Computed values

- (HF)2(NF3) (Cm, No. 8): HSE theoretical least direct gap 9.23 eV
- CuZn2GaS4 (I-4, No. 82), temperature: 300: r²SCAN lattice thermal conductivity in its best direction at 300 K by the Boltzmann equation in r2SCAN 16.13 W/(m K), mean lattice thermal conductivity with one isotope of each element at 300 K by the Boltzmann equation in r2SCAN 16.34 W/(m K), share of the heat-carrying phonons' scattering that is by four-phonon collisions at 300 K by the Boltzmann equation in r2SCAN 15 %, free path beyond which half of the heat is carried at 300 K by the Boltzmann equation in r2SCAN 275.4 nm
- Ag4ICl5 (C2/m, No. 12), element: I: r²SCAN+D4 with spin-orbit coupling field gradient Vzz at I 184.02 10²¹ V/m², asymmetry η of the gradient at I 0.02, quadrupole coupling of ¹²⁷I 3061.3 MHz, frequency of ¹²⁷I's highest NQR line 918.3 MHz
- K2AuAs (Cmcm): DD-r²SCANH with spin-orbit coupling excess of the least direct gap over the band gap by DD-r2SCANH 0.03 eV
- potassium tetraselenoantimonate (I-43m, No. 217): r²SCAN+rVV10 formation energy -1.02 eV/atom
- NaInSe2 (R-3m, No. 166): r²SCAN (remark: without LO-TO splitting) highest zone-center phonon frequency 204 cm-1
- LuZrTcZn (P4mm, No. 99): isotropic Eliashberg theory in PBEsol superconducting temperature by isotropic Eliashberg theory 0.5 K
- SnSeS (P-3m1, No. 164): HSE theoretical least direct gap 1.64 eV
- K3Au3P2 (R-3m, No. 166), temperature: 300, carriers: electrons, doping: 19: r²SCAN share of polar phonons in the pure crystal's scattering of electrons at 300 K 96 %, rate at which polar phonons scatter electrons in the pure crystal at 300 K 123.6 per ps, electrons' deformation potential 1.2 eV, electronic permittivity, as AMSET was given it 7.3, static permittivity, as AMSET was given it 13.7, polar phonon's effective energy 14 meV
- β-lead(II) oxide (Pbcm, No. 57): GGA-PBEsol (remark: without LO-TO splitting) highest zone-center phonon frequency 424 cm-1
- Na2CdSnS4 (P2/m, No. 10): r²SCAN+rVV10 density 4.05 g/cm³, energy above competing phases 17 meV/atom, cohesive energy 3.39 eV/atom
- Y2Ag2Au (I4/mmm, No. 139): r²SCAN volume 22.0 Å³/atom
- Ta3Fe2OsSb3 (I-4m2): r²SCAN highest zone-centre line's slope with pressure 2.57 cm⁻¹ per GPa, highest zone-centre line's Grüneisen parameter 1.45, highest Raman-active line's slope with pressure 2.57 cm⁻¹ per GPa, least Grüneisen parameter of a zone-centre line above 50 cm⁻¹ 1.43, bulk modulus under hydrostatic pressure 193 GPa, highest vibration at Γ, without the longitudinal shift 341 cm⁻¹
- hafnium disulfide (P63mc, No. 186), temperature: 600, doping: 21: a relaxation time of 10 fs in r²SCAN with spin-orbit coupling peak power factor with electrons at 600 K for 10 fs 85.5 μW/(cm K²), peak power factor with holes at 600 K for 10 fs 32.6 μW/(cm K²)
- Ba4PtGa2 (P-3m1, No. 164), wavelength: 633, thickness: 10: r²SCAN least plasma energy over polarisations 1.84 eV, reflectance at 633 nm 46 %, plasmonic quality −ε1/ε2 at 633 nm 0.23, lightness L* 71, redness a* -2, yellowness b* 12
- Ni3TlIn2 (P6/mmm, No. 191): r²SCAN+rVV10 volume 17.1 Å³/atom
- Tl2SrSe2 (R-3m, No. 166): r²SCAN+rVV10 barrier to sliding 5.73 meV/Å², barrier to sliding, at the harder gap if there are two 5.73 meV/Å²
- CaPdCd2 (Pnma, No. 62): r²SCAN, from the optical spectrum plasma energy of the free electrons 4.23 eV
- Na3Li5Si2O8 (Cc, No. 9): r²SCAN electronic permittivity 2.46, lowest optical vibration 73 cm⁻¹, highest vibration at Γ, with the longitudinal shift 1000 cm⁻¹, polar coupling factor 1/ε∞ − 1/ε0 0.284
- AlSiTe3 (P-31m): r²SCAN+D4 density 4.95 g/cm³, energy above competing phases -21 meV/atom
- LiPaO3 (R3c, No. 161): r²SCAN+rVV10 volume 13.0 Å³/atom
- ThIrGa (P-62m): r²SCAN, for the best-conducting or the mean polarisation energy of the lowest plasmon for the best-conducting or the mean polarisation 15.22 eV
- tetragonal cobalt(II) sulfide: r²SCAN energy above competing phases 146 meV/atom
- Th(SO4)2 (P4/nnc, No. 126): r²SCAN density 4.28 g/cm³, energy above competing phases -300 meV/atom, cohesive energy 5.40 eV/atom; vs experiment: Th(SO4)2 (phase not stated): density 4.22 g/cm³